Simulation summary

When Bi₂(SeO₃)₂(SeO₄) [No. 15] is calculated with hybrid DFT (HSE06), the calculated E_g (direct) is 5.20 eV, the theoretical density is 5.78 g/cm3 and the E_hull (compound itself excluded from the hull) is -22 meV per atom.
We ran DFT (r2SCAN) on ε-Ag3Sn [Pmmn] and found that its theoretical density is 9.76 g/cm3, its E_hull (compound itself excluded from the hull) is 19 meV per atom, its E_coh per atom is 2.95 eV per atom and its density of states at the Fermi level is 0.26 per eV per atom. Experimentally, it has a density of 9.93 g/cm³ (Cu3Ti type (oP8)).
We ran DFT (PBEsol) on Hf₂TiPt₂AuZn₃ [No. 63] and found that its theoretical density is 13.30 g/cm3, its E_hull (compound itself excluded from the hull) is 39 meV per atom and its density of states at the Fermi level is 0.53 per eV per atom.
We ran DFT (PBEsol) on the WMo₂Tc₃Al (110) surface [No. 123] and found that its surface energy is 2.94 J/m^2.
When Y₂IrO₆ [No. 14] is calculated with DFT (r2SCAN), the maximum atomic magnetic moment μ_max is 1.13 μ_B, the saturation magnetisation μ_0M_s is 0.00 T and the E(lowest non-FM order) − E(FM) is -30 meV per magnetic atom.
When the Ti₃AlN (130) surface [No. 63] is calculated with DFT (r2SCAN), the work function Φ is 3.94 eV.
When SiSe2 [P-3m1] is calculated with HSE06+D3, the calculated E_g (direct) is 1.91 eV, the calculated electronic band gap E_g with SOC included is 1.02 eV, the theoretical density is 5.11 g/cm3 and the E_hull (compound itself excluded from the hull) is 53 meV per atom. When SiSe2 (phase not stated) is measured, the band gap is 2.4 eV and the density is 3.665 g/cm³.
When SmLu3Al2O9 [P21/c] is calculated with DFT (r2SCAN), the compression modulus is 151 GPa.